First-principles data

With PET-MAD-S 1.6+D3(BJ) (machine-learned potential), we obtain for Fr3HBr2 in P-3m1 (remark: without LO-TO splitting) a highest-frequency Γ mode without LO–TO splitting of 421 cm⁻¹.

Calculations on Be1 Hg2 Mg1 Te4 in No. 156 with PET-MAD-S 1.6 (machine-learned potential) (remark: without LO-TO splitting) yield a highest-frequency Γ mode without LO–TO splitting of 458 cm⁻¹.

Calculations on Ba4 Ga1 in No. 87 with PET-OMAD-S (machine-learned potential) (remark: without LO-TO splitting) yield a highest-frequency Γ mode without LO–TO splitting of 113 cm⁻¹.

With PBEsol, we obtain for Au2 Ga3 Zn1 in No. 224 (remark: without LO-TO splitting) a highest-frequency Γ mode without LO–TO splitting of 189 cm⁻¹.

Calculations on Co5 Cu1 in No. 12 with SevenNet-l3i5 (machine-learned potential) (remark: without LO-TO splitting) yield a highest-frequency Γ mode without LO–TO splitting of 263 cm⁻¹.

With MACE-MPA-0 (machine-learned potential), we obtain for Al1 C1 Hf1 N1 in No. 156 (remark: without LO-TO splitting) a highest-frequency Γ mode without LO–TO splitting of 600 cm⁻¹.

Calculations on Mg2 O6 Sb1 Sc1 in No. 146 with BEEF-vdW (remark: without LO-TO splitting) yield a highest-frequency Γ mode without LO–TO splitting of 677 cm⁻¹.

With SevenNet-0 (machine-learned potential), we obtain for Ti6Mn5Al in Immm (remark: without LO-TO splitting) a highest-frequency Γ mode without LO–TO splitting of 339 cm⁻¹.

Calculations on Fe2Pt3Co2 in C2/m with MACE-MPA-0 (machine-learned potential) (remark: without LO-TO splitting) yield a highest-frequency Γ mode without LO–TO splitting of 212 cm⁻¹.

Calculations on Au2 Hg1 Se4 Si1 in No. 121 with MACE-MPA-0 (machine-learned potential) (remark: without LO-TO splitting) yield a highest-frequency Γ mode without LO–TO splitting of 335 cm⁻¹.

Calculations on F6 In1 Sb1 in No. 148 with SevenNet-l3i5 (machine-learned potential) (remark: without LO-TO splitting) yield a highest-frequency Γ mode without LO–TO splitting of 609 cm⁻¹.

With MACE-MPA-0 (machine-learned potential), we obtain for Ru7Ge4 in Imm2 (remark: without LO-TO splitting) a highest-frequency Γ mode without LO–TO splitting of 267 cm⁻¹.

With HSEsol, we obtain for SrPdSn2 in Cmcm (remark: without LO-TO splitting) a highest-frequency Γ mode without LO–TO splitting of 199 cm⁻¹.

Calculations on Al3 Ga4 N1 Sb6 in No. 160 with MACE-MPA-0 (machine-learned potential) (remark: without LO-TO splitting) yield a highest-frequency Γ mode without LO–TO splitting of 538 cm⁻¹.

Calculations on I4 Mg1 Na2 in No. 65 with PBEsol (remark: without LO-TO splitting) yield a highest-frequency Γ mode without LO–TO splitting of 232 cm⁻¹.

Calculations on Ge1 Hf1 O4 in No. 65 with PBEsol (remark: without LO-TO splitting) yield a highest-frequency Γ mode without LO–TO splitting of 800 cm⁻¹.

Calculations on Be2 Pb1 Se4 Zn1 in No. 6 with SevenNet-l3i5 (machine-learned potential) (remark: without LO-TO splitting) yield a highest-frequency Γ mode without LO–TO splitting of 431 cm⁻¹.

Calculations on KBiNb2O6 in I-42m with SevenNet-l3i5 (machine-learned potential) (remark: without LO-TO splitting) yield a highest-frequency Γ mode without LO–TO splitting of 700 cm⁻¹.

With PET-MAD-S 1.6 (machine-learned potential), we obtain for Bi1 Ge2 Sb1 Te5 in No. 1 (remark: without LO-TO splitting) a highest-frequency Γ mode without LO–TO splitting of 175 cm⁻¹.

Calculations on Zr3Pt4Sb4 in I-42m with r2SCAN+D3(BJ) (remark: without LO-TO splitting) yield a highest-frequency Γ mode without LO–TO splitting of 238 cm⁻¹.

Calculations on P1 S1 Sb1 in No. 129 with rVV10 (remark: without LO-TO splitting) yield a highest-frequency Γ mode without LO–TO splitting of 204 cm⁻¹.

With PET-OMat-S (machine-learned potential), we obtain for LaAuZnSb2 in P3m1 (remark: without LO-TO splitting) a highest-frequency Γ mode without LO–TO splitting of 167 cm⁻¹.

With SevenNet-l3i5 (machine-learned potential), we obtain for Ag5 Co6 Nb1 in No. 65 (remark: without LO-TO splitting) a highest-frequency Γ mode without LO–TO splitting of 228 cm⁻¹.

Calculations on BiFe2F9 in P321 with PET-OMat-S (machine-learned potential) (remark: not the ground state; doubtful: it relaxed to a cell whose proportions differ from the given one's by over 8%; without LO-TO splitting) yield a highest-frequency Γ mode without LO–TO splitting of 590 cm⁻¹.